DFT results

1. CdGeO3 ilmenite (R-3): r2SCAN total magnetic moment per atom 0.00 Bohr magnetons per atom
2. La2HgThO6 (P63/mmc): r2SCAN total magnetic moment per atom 0.00 Bohr magnetons per atom
3. In₃O₃(BO₃) (R3): r2SCAN total magnetic moment per atom 0.00 Bohr magnetons per atom
4. SbTeBr (Pnma): r²SCAN+D4 total magnetic moment per atom 0.00 Bohr magnetons per atom
5. Hg₃Se₂Cl₂ (P4̄m2): r²SCAN+rVV10 total magnetic moment per atom 0.00 Bohr magnetons per atom
6. TaOCl₂ (C2/m): HSE06 total magnetic moment per atom 0.00 Bohr magnetons per atom
7. delta-TiH2 (Fm-3m): r2SCAN (remark: the magnetic order is undecided) total magnetic moment per atom 0.07 Bohr magnetons per atom
8. AgCuS (Cmme): r2SCAN total magnetic moment per atom 0.00 Bohr magnetons per atom